Computed values

Task: estimate the HISS+SOC result for a CsAu2F7(001) slab (C2/c, monoclinic) (12.6 Å thin film).
Answer: E_vac − E_VBM 9.80 eV

Q: What does HSE12s give for a ScAgZn2(110) slab (Fm-3m, cubic) (9.0 Å thin film)?
A: The vacuum work function is 3.89 eV.